Task: estimate the rev-vdW-DF2 result for the reaction Ir(cod)(Cp)* → Ir(cod)* + (Cp)* on Ir(211) precovered with 5.5 H per nm² (1.82 nm² cell, cod: 1,5-cyclooctadiene) (remark: a lower path may have been missed).
Answer: Ir-C distance in the transition state (breaking bond) 2.45 Å, magnitude of the transition state's imaginary frequency (rigid slab) 71 cm-1 and net Bader charge on the adsorbate in the transition state 0.20 e